DFT results

trigonal Se (P3₁21) / GLLB-SC / calculated band gap: 2.1 eV [experiment: band gap 1.79 eV (hexagonal (grey, metallic), 300 K)]
LaMn7O12 (Im-3), at 2 GPa / HSE06 hybrid DFT / calculated band gap: 0.0 eV
Y₂ScAlN₄ (C2/m), [010] axis strained uniaxially by -1% / optB86b-vdW / calculated smallest direct gap: 1.192 eV
wurtzite ZnPo, (0001) in-plane biaxial strain of +3%, no out-of-plane cell relaxation / HSE06 hybrid DFT / calculated band gap: 0.2 eV
Ti₆MoSb₂ (P6̄2m) / AM05 / density of states within about 0.2 eV of the Fermi level: 0.955 states/eV per atom
wurtzite-stannite Cu₂ZnGeS₄ (Pmn2₁) / r2SCAN meta-GGA / volume: 19 Å³/atom
Ta₃HgN (Cmcm) / DFT (PBEsol) / density of states within about 0.2 eV of the Fermi level: 0.463 states/eV per atom / shear modulus (Hill average): 73.44 GPa / Young's modulus (Hill average): 198.3 GPa / Poisson's ratio (Hill average): 0.350 / longitudinal speed of sound in a polycrystal: 4.402 km/s / transverse speed of sound in a polycrystal: 2.113 km/s
Ni₂PdSn₄ (R3̄m) / PET-OMat-S (machine-learned potential) (remark: without LO-TO splitting) / highest zone-center phonon: 202 cm-1